Calculated properties

wurtzite CdSe (P6_3mc), point defect As(i) / HSE (remark: this charge state isn't settled) / distance from the As atom to its nearest neighbour, Se (charge +3): 2.46 Å / distance from the As atom to its nearest neighbour, Cd (charge +1): 2.46 Å / distance from the As atom to its nearest neighbour, Se (charge 0): 2.39 Å / distance from the As atom to its nearest neighbour, Se (charge -1): 2.39 Å